Calculated properties

According to r2SCAN meta-GGA, a neutral Zr vacancy (V(Zr)) in zirconium niobium antimonide (ZrNbSb) (Pnma, #62) (24-atom cell) has a density of states within about 0.4 eV of the Fermi level of 0.433 states/eV per atom.

At the TM level, a neutral Mg vacancy (V(Mg)) in magnesium scandium cobalt boride (MgScCo4B4) (P4/mmm, #123) (40-atom cell) shows a density of states within about 0.4 eV of the Fermi level of 0.403 states/eV per atom.

According to DFT (PBEsol), a neutral Nb vacancy (site 2 of 7) in Nb13W3 (Amm2) (32-atom cell) has a density of states within about 0.4 eV of the Fermi level of 1.102 states/eV per atom.

According to r2SCAN meta-GGA, ordered Nb3Mo0.5W0.5 (Cmmm, #65) has a density of states within about 0.4 eV of the Fermi level of 1.085 states/eV per atom and an energy of mixing from Nb3Mo and Nb3W in the P4/mmm structure of -0.331 meV/atom.

According to BEEF-vdW, a neutral Sc vacancy (V(Sc)) in scandium niobium silicide (ScNbSi) (P4/nmm, #129) (24-atom cell) has a density of states within about 0.4 eV of the Fermi level of 0.728 states/eV per atom.

At the r²SCAN+D3(BJ)-ATM level, P on the C site (P(C)) in C1 Si1 V3 (Cmcm, #63) (1 in 6) shows a density of states within about 0.4 eV of the Fermi level of 0.617 states/eV per atom.

According to r²SCAN+rVV10, manganese nickel germanide (MnNi4Ge6) (I-42m, #121) has a density of states within about 0.4 eV of the Fermi level of 0.438 states/eV per atom, a spin polarisation near the Fermi level of -11.48 % and a largest spin moment on one atom of 4.245 μB.

At the DFT (PBEsol) level, a neutral In antisite on the Bi site (In(Bi)) in intermetallic MgInBi (Pnma, #62) (24-atom cell) shows a density of states within about 0.4 eV of the Fermi level of 0.339 states/eV per atom.

According to HISS, a neutral Al vacancy (V(Al)) (next to 6 Al, 4 Ni and 4 Pt) in intermetallic RuPtNi2Al4 (P4mm, #99) (32-atom cell) has a density of states within about 0.4 eV of the Fermi level of 0.230 states/eV per atom.

At the HSE06 hybrid DFT level, Fe on the Ti site (Fe(Ti)) in calcium titanium oxide (CaTi2O4) (Cmcm, #63) (1 in 12) (remark: doubtful: the cell isn't fully relaxed) shows a density of states within about 0.4 eV of the Fermi level of 0.008 states/eV per atom, a net spin moment of the cell of 4 μB and a largest spin moment on one atom of 3.496 μB.

At the DFT-LDA level, Al on the Si site (Al(Si)) in CrB-type zirconium monosilicide (1 in 12) shows a density of states within about 0.4 eV of the Fermi level of 0.329 states/eV per atom.

According to r²SCAN+D3(BJ), As on the Si site (As(Si)) in strontium iridium gallium silicide (Sr2Ir2GaSi) (P4mm, #99) (1 in 4) has a density of states within about 0.4 eV of the Fermi level of 0.461 states/eV per atom.

At the r²SCAN+SOC level, Hg on the Tl site (Hg(Tl)) in thallium palladium fluoride (TlPdF3) (Pm-3m, #221) (1 in 8) shows a density of states within about 0.4 eV of the Fermi level of 0.314 states/eV per atom.

According to r2SCAN meta-GGA, Cu on the Ru site (Cu(Ru)) in intermetallic Ru3Rh (P63/mmc, #194) (1 in 18) has a density of states within about 0.4 eV of the Fermi level of 0.908 states/eV per atom.

According to r²SCAN+SOC, Hf on the Nb site (Hf(Nb)) in intermetallic NbRuCu (I4mm, #107) (1 in 9) has a density of states within about 0.4 eV of the Fermi level of 0.463 states/eV per atom.

At the r²SCAN+rVV10 level, a neutral interstitial F atom (F(i)) in barium calcium tantalum oxide (BaCaTa2O6) (P4/mmm, #123) (30-atom cell) shows a density of states within about 0.4 eV of the Fermi level of 0.224 states/eV per atom.

According to DFT (PBEsol), Sn substituting for Ta in TaZnAl2 (P4/mmm) (1 in 8) has a density of states within about 0.4 eV of the Fermi level of 0.411 states/eV per atom.

At the HSE06 hybrid DFT level, Pb on the Mg site (Pb(Mg)) (site 5 of 7) in intermetallic Mg14ZrAl (Amm2, #38) (1 in 28) shows a density of states within about 0.4 eV of the Fermi level of 0.402 states/eV per atom.

At the HISS level, Ge4 Mo3 Si4 Ta1 (Pm, #6) shows a density of states within about 0.4 eV of the Fermi level of 0.148 states/eV per atom.

At the r2SCAN meta-GGA level, Fe on the Co site (Fe(Co)) (site 4 of 8) in intermetallic Rh5Co8Ni3 (P3m1, #156) (4.17% Fe) shows a density of states within about 0.4 eV of the Fermi level of 0.933 states/eV per atom, a spin polarisation near the Fermi level of -42.56 %, a net spin moment of the cell of 58.73 μB and a largest spin moment on one atom of 3.121 μB.

According to optB88-vdW, C2 Hf1 N2 Ti7 (Pmm2, #25) has a density of states within about 0.4 eV of the Fermi level of 0.621 states/eV per atom.

At the optB86b-vdW level, In substituting for Ge (next to 1 Ge and 3 Si) in SnGeSi4 (P3m1) (1 in 6) shows a density of states within about 0.4 eV of the Fermi level of 0.099 states/eV per atom.

At the vdW-DF-C09 level, a neutral Ir self-interstitial (Ir(i)) in intermetallic LaZr2Ir2 (I4/mmm, #139) (25-atom cell) shows a density of states within about 0.4 eV of the Fermi level of 0.709 states/eV per atom.

According to DFT (PBEsol), Ge3 Pd1 Pt1 Si1 V6 (Pm, #6) has a density of states within about 0.4 eV of the Fermi level of 0.779 states/eV per atom and an energy of mixing from PtPdV6Si4 and PtPdV6Ge4 in the Pm structure of -1.891 meV/atom.

At the HSE06 hybrid DFT level, C1 Ge1 Ru2 Y1 (Cmcm, #63) shows a density of states within about 0.4 eV of the Fermi level of 0.416 states/eV per atom.

According to r2SCAN meta-GGA, a neutral Ge vacancy (V(Ge)) (site 2 of 2) in zirconium germanide (Zr2Ge) (P31m, #157) (27-atom cell) has a density of states within about 0.4 eV of the Fermi level of 0.699 states/eV per atom.

At the r2SCAN meta-GGA level, gamma-trititanium pentoxide (C2/c, #15) shows a density of states within about 0.4 eV of the Fermi level of 0.670 states/eV per atom.

At the r2SCAN meta-GGA level, intermetallic VCo2Pt (P4/mmm, #123) (remark: doubtful) shows a density of states within about 0.4 eV of the Fermi level of 0.699 states/eV per atom, a spin polarisation near the Fermi level of -77.48 % and a largest spin moment on one atom of 1.686 μB.

At the r²SCAN+rVV10 level, a neutral vanadium vacancy (Vac(V)) in vanadium palladium nickel germanide (VPd2NiGe2) (P-4m2, #115) (24-atom cell) shows a density of states within about 0.4 eV of the Fermi level of 0.569 states/eV per atom, a spin polarisation near the Fermi level of -10.23 %, a net spin moment of the cell of 9.881 μB and a largest spin moment on one atom of 2.143 μB.

At the r2SCAN meta-GGA level, Na on the Ca site (Na(Ca)) in ordered Sr0.5Ca0.5Si2 (I-4m2, #119) (1 in 5) shows a density of states within about 0.4 eV of the Fermi level of 0.292 states/eV per atom.

According to r2SCAN meta-GGA, O on the C site (O(C)) in dititanium carbide (I41/amd, #141) (1 in 8) has a density of states within about 0.4 eV of the Fermi level of 0.587 states/eV per atom.

According to r2SCAN meta-GGA, a neutral Ga antisite on the La site (Ga(La)) in intermetallic La2Rh4GaSn3 (P-4m2, #115) (30-atom cell) has a density of states within about 0.4 eV of the Fermi level of 0.542 states/eV per atom.